First-principles data

* YPd2Ge2 (100) surface (I4/mmm), 6.3 Å film: r²SCAN average nearest-neighbor distance 2.579 Å, slab thickness between the outermost nuclei 4.657 Å, min. internuclear distance 2.412 Å
* Ca2AgCu3Sn4 (C222), Zr at the Ca position, 1 in 6: HSE (remark: doubtful) substitutional energy 1.3 eV
* NbRu3 (P63/mmc), (0001) surface, 4.3 Å film: r²SCAN E_vac − E_F 4.6 eV
* H4CdCN2OCl2 (P-1), Te at the Cl position (2-fold site), 1 in 8: rVV10 substitutional energy 3.0 eV
* Mg5Zn2In (Fmmm), neutral Mg interstitial, 32-atom cell: LDA DOS within ~0.4 eV of E_F 0.378 states/eV per atom
* α-Cu3V2O8, Co at the vanadium position, 1 in 4: GGA-PBEsol a 5.101 Å, b 5.267 Å, cell length c 6.531 Å, ⟨d_NN⟩ (dopant site, 4-fold coordination) 1.726 Å, change in average atomic volume -1.086 %
* InAlSe2 (11-20) surface (R3m), 5.6 Å film: HISS electron affinity 3.9 eV
* Cd5ZnS6 (P31m): DD-r2SCANH computed largest spacing between adjacent energy levels near the Fermi level 2.734 eV, computed HOMO-LUMO gap 2.734 eV
* Ti2Se3 (R-3c), (10-11) surface, 10.3 Å film: HSEsol (remark: doubtful: it includes the strain energy of another functional's geometry) surface formation energy 0.9 J/m^2
* ScSb3S6 (P21/m), La at the Sc position, 1 in 4: LDA (remark: doubtful: it includes the strain energy of another functional's geometry) substitutional energy -0.7 eV
* orthorhombic SrZrO3 (Pnma): GGA-PBEsol onset energy of strong light absorption (abs. coeff. 10/μm) 4.234 eV, reflectivity at 589 nm 15.00 %, real part of the complex refractive index at 589 nm 2.264, k at 589 nm 0.000, real part of the complex refractive index at 193 nm 2.315, k at 193 nm 1.518
* ScZrSi (P31m), Al at the Si position (next to 6 Sc and 3 Zr), 1 in 18: GGA-PBEsol DOS within ~0.4 eV of E_F 1.078 states/eV per atom
* Ti2VSi2Ge (100) surface (Cmmm), 10.6 Å film: LDA E_vac − E_F 4.3 eV
* BaRh2Zn2 (I4/mmm), La at the Ba position, 1 in 5: optB88-vdW (remark: doubtful: it includes the strain energy of another functional's geometry) substitutional energy -1.2 eV
* CaMg2Rh (Pnma), Al at the Mg position, 1 in 16: HSE DOS within ~0.4 eV of E_F 0.405 states/eV per atom
* β-cristobalite SiO2 (I-42d), Pd substituting for Si, 1 in 16: PBEsol+SOC computed largest spacing between adjacent energy levels near the Fermi level 2.780 eV, computed HOMO-LUMO gap 0.648 eV; vs expt.: undoped SiO2 (phase not stated): band gap 9.0 eV (300 K)
* WMoPd4 (P4/mmm): r2SCAN-L computed E_gap 0.0 eV
* LaRh6Si3Sb (P-6m2), neutral missing Rh atom (4-fold site), 33-atom cell: OFR2 DOS within ~0.4 eV of E_F 0.428 states/eV per atom
* Cd2SnPbAs2Sb2 (C2): TM (remark: doubtful: it includes the strain energy of another functional's geometry) mixing enthalpy with respect to I212121 CdSnAsSb and I212121 CdPbAsSb -0.272 meV atom⁻¹
* Pb5S2SeTe2 (Imm2), (010) surface, 12.4 Å film: LDA (remark: doubtful: it includes the strain energy of another functional's geometry) surface formation energy 0.2 J/m^2
* TiP2S6 (R3), neutral missing Ti atom, 36-atom cell: rVV10 (remark: doubtful: the moment doesn't fit the electron count, so bands are partly filled on this k-mesh) net spin magnetic moment per cell 3.509 Bohr magnetons, max. atomic spin moment m_s 0.213 Bohr magnetons
* PdAu12Ag3 (P4/mmm): r2SCAN+SOC DOS within ~0.4 eV of E_F 0.308 states/eV per atom
* MgZn2Te3 (P21), Au at the Zn position (site 1 of 2), 1 in 8: LDA (remark: doubtful: it includes the strain energy of another functional's geometry) substitutional energy 1.8 eV
* Sr2TiO3F2 (P4/nmm): HSE12s computed smallest direct gap 5.142 eV, directionally averaged hole effective mass (harmonic mean) 1.368 m₀